First-principles data

| formula | space group | case | theory | result |
|---|---|---|---|---|
| IrRhSr2Ge2 | Ibam | - | r2SCAN+rVV10 | spectral reflectance R(λ) at 450 nm 28 %; spectral reflectance R(λ) at 550 nm 42 %; spectral reflectance R(λ) at 633 nm 49 %; spectral reflectance R(λ) at 650 nm 48 % |
| ScGeTe | P4/nmm | - | r²SCAN | interband ε2 at 0.5 eV 43; interband ε2 at 0.75 eV 21; interband ε2 at 1 eV 9.5; interband ε2 at 1.25 eV 15; interband ε2 at 1.5 eV 12; interband ε2 at 2 eV 9.3 |
| NaPmCr2O8 | I-4m2 | - | r²SCAN | Bader volume averaged over Na sites 8.1 Å3; Bader volume averaged over Pm sites 15.5 Å3; Bader volume averaged over Cr sites 7.0 Å3; Bader volume averaged over O sites 16.1 Å3 |
| CoCr3P4O16 | Pm | - | r2SCAN+U | average spin moment per Co atom including induced moments 4 Bohr magnetons |
| Ti3N2 | P-3m1 | - | r²SCAN | Bader volume averaged over Ti sites 11.2 Å3; Bader volume averaged over N sites 11.4 Å3 |
| CuTm2B4O10 | P21/c | - | r²SCAN | effective hole mass along a direction 5° from the a axis 27 m₀; hole effective mass along b 35 m₀ |
| SnZn2Sc5 | I4/mcm | Sn-119 Mossbauer data | r²SCAN | isomeric shift of Sn referred to CaSnO3 or SnO2 1.70 mm/s; quadrupole splitting (QS) at the Sn site 0.34 mm/s; tin electric field gradient (Vzz) -4.16 ×10²¹ V/m²; ηQ(Sn) 0.00 |
| VCaTeO6 | P-31c | - | r²SCAN | calcium electric field gradient (Vzz) -1.12 ×10²¹ V/m²; ηQ(Ca) 0.94; magnitude of e²qQ/h at the Ca site 1.10 MHz; highest-frequency Ca NQR line 0.214 MHz; vanadium electric field gradient (Vzz) 7.62 ×10²¹ V/m²; ηQ(V) 0.44 |
| Pu2ThC2 | R-3m | - | r²SCAN | spectral reflectance R(λ) at 450 nm 37 %; spectral reflectance R(λ) at 550 nm 43 %; spectral reflectance R(λ) at 633 nm 53 %; spectral reflectance R(λ) at 650 nm 53 % |
| CaAuAl | P21/m | - | r²SCAN | density of states at the Fermi level with spin-orbit coupling 0.48 per eV per atom |
| Al3Ni2Y2 | C2/m | - | r²SCAN | yttrium electric field gradient (Vzz) -7.58 ×10²¹ V/m²; ηQ(Y) 0.69; nickel electric field gradient (Vzz) 1.95 ×10²¹ V/m²; ηQ(Ni) 0.16; magnitude of e²qQ/h at the Ni site 7.62 MHz; highest-frequency Ni NQR line 3.83 MHz |
| NpSrLi2F8 | C2 | - | r2SCAN shifted to the HSE06 gap | index of refraction at 589 nm for light polarized 11° from the c-axis 1.50; refractive index at 589 nm in a direction 33° from the a axis 1.51; refractive index at 589 nm for light polarized along b 1.53 |
| PaCo2O6 | P-31m | - | r2SCAN+U | valence-band separation Ev1 − Ev2 within the VBM spin channel 0.00 eV |
| CoAs2Te2O10 | P-1 | - | r2SCAN+U | Néel point 12 K; mean-field estimate of the ordering temperature 22 K; TCW -21 K; spin-wave bandwidth 3.9 meV; maximum magnon velocity 3.2 km s⁻¹; lowest magnon velocity 0.51 km s⁻¹ |
| WAl6 | Cmcm | - | r²SCAN | volume per atom 16.7 Å³/atom |
| ordered Cu2In0.5Al0.5 | F-43m | - | r²SCAN | G 62.4 GPa; E 162 GPa; lateral contraction ratio ν 0.30; density 8.01 g/cc; bulk modulus of elasticity 132 GPa; universal elastic anisotropy (AU) 0.08 |
| ordered Ta0.625Nb0.375 | P4/mmm | - | r²SCAN | 5d-projected local density of states at the Fermi level per eV per tantalum atom 1.08; 4d-projected local density of states at the Fermi level per eV per niobium atom 1.17 |
| Ta2Se2S | P21/m | - | r²SCAN | 5d-projected local density of states at the Fermi level per eV per tantalum atom 0.62; 4p-projected local density of states at the Fermi level per eV per selenium atom 0.15; 3p-projected local density of states at the Fermi level per eV per sulfur atom 0.078 |
| Ag4As | I4/m | - | r²SCAN | CIELAB lightness 81; color coordinate a* 0.00; yellowness (b*) 1; CIELAB chroma C* 1 |
| Sn2Ru2LaB | P4/mmm | - | r²SCAN | volume per atom 18.8 Å³/atom |
| Sn3Pd4Sr2Ge | P-4m2 | - | r²SCAN | ⟨q_Bader⟩(Sr) 1.43 e; ⟨q_Bader⟩(Pd) -0.83 e; ⟨q_Bader⟩(Sn) 0.20 e; ⟨q_Bader⟩(Ge) -0.12 e |
| erbium manganite | P63cm | - | r2SCAN+U | ⟨q_Bader⟩(Er) 2.21 e; ⟨q_Bader⟩(Mn) 1.79 e; ⟨q_Bader⟩(O) -1.33 e |
| Al9HfY2 | P4/mmm | - | r²SCAN | shortest Al–Al distance 2.89 Å; nearest-neighbour Hf–Al distance 2.89 Å; nearest-neighbour Y–Al distance 2.96 Å |
| Eu5SiO4Cl6 | C2/c | - | r²SCAN | electron band mass 0.45 m₀ |
| Co2CrTi3(PO4)6 | R3 | - | r2SCAN+U | B/G ratio 2.33; longitudinal elastic wave velocity (vl) 8.21 km s⁻¹; speed of sound (transverse waves) 4.29 km s⁻¹; mean sound velocity vm 4.80 km s⁻¹; Debye temperature TD 623 K; minimum lattice thermal conductivity 1.8 W/m·K |
| Rb3Tl3GeI8 | R-3m | - | r2SCAN+rVV10 | volume per atom 46.9 Å³/atom |
| rhombohedral chromium(III) chloride | R-3 | - | r2SCAN+U+rVV10 | Bader volume averaged over Cr sites 9.0 Å3; Bader volume averaged over Cl sites 26.6 Å3 |
| ordered Zr3In0.25Al0.75 | P4/mmm | - | r²SCAN | bulk resistivity times mean free path along the axis where the product is largest 18.2 ×10⁻¹⁶ Ω m² |
| LiMgAlH6 | P42nm | - | r2SCAN shifted to the HSE06 gap | refractive index extrapolated to infinite wavelength 1.89; ε∞ 3.56; index of refraction at 589 nm 1.94; long-wavelength Δn 0.011; 589 nm birefringence 0.011; Abbe's number 26 |
| MgMnGa2O6 | R3 | - | r2SCAN+U | valence-band hole effective mass within the ab plane 8.6 m₀; hole eff. mass (c direction) 7.9 m₀ |
| Eu2H2IBr | P4mm | - | r2SCAN+rVV10 | valence band effective density of states Nv at 300 K 5e+21 cm⁻³; valence-band separation Ev1 − Ev2 within the VBM spin channel 0.00 eV; absolute VBM↑–VBM↓ separation 2.59 eV |
| Al4GaPt | I41/amd | - | r²SCAN | real part of the relative permittivity at 633 nm 13; imaginary relative permittivity (2nk) at 633 nm 14 |